Calculated properties

| compound | space group | system | method | remark | E_surf [J/m^2] |
|---|---|---|---|---|---|
| Cs₂Rb₈Cr₁₁Te₁₆ | P1, #1 | (0 1 0) surface plane | r2SCAN meta-GGA | may be polar | 0.2 |
| LaPt₄Cu | P6̄m2, #187 | (112̄1) surface plane | r2SCAN meta-GGA | - | 1.6 |
| Si₃B₂C₆ | R3̄c, #167 | (011̄2) surface plane | r2SCAN meta-GGA | - | 2.0 |
| Pr2BC2 | C2/m | (013) surface | r2SCAN meta-GGA | - | 1.3 |
| Na₃Au₅S₄ | Ccce, #68 | (1 0 0) surface plane | r2SCAN meta-GGA | - | 0.3 |
| Zr₂NbC₃ | P6₃/mmc, #194 | (202̄1) surface plane | DFT (PBEsol) | perhaps lowered by a distortion | 2.7 |
| AcMgSb₂ | Pbcm, #57 | (1 1 0) surface plane | r2SCAN+rVV10 | - | 0.8 |
| LiMg2SbP | Immm | (110) surface | r2SCAN+rVV10 | - | 0.5 |
| TiTaB₂ | Pmc2₁, #26 | (1 1 2) surface plane | r2SCAN meta-GGA | - | 3.4 |
| SrAcGaTiO₆ | F4̄3m, #216 | (1 0 0) surface plane | r2SCAN meta-GGA | may be polar | 1.5 |
| TlBa₂NbO₆ | R3̄, #148 | (31̄2̄1) surface plane | r2SCAN meta-GGA | - | 1.1 |
| Na₃BiSe₃ | P2₁3, #198 | (1 1 0) surface plane | r2SCAN+rVV10 | - | 0.4 |